First-principles data

Q: What does rSCAN give for cubic Ba6N2BiAs [#225] (remark: doubtful: it includes the strain energy of another functional's geometry)?
A: The energy of mixing from Ba3NBi and Ba3NAs in the Pm-3m structure is 6.174 meV/atom.